AlW2MoO8 (space group P2/c) / r2SCAN+U / elastic stiffness C44 97.2 GPa / elastic stiffness C55 120 GPa / elastic stiffness C66 97.9 GPa / elastic stiffness C15 -8.1 GPa / elastic stiffness C25 -5.4 GPa / elastic stiffness C35 -22.2 GPa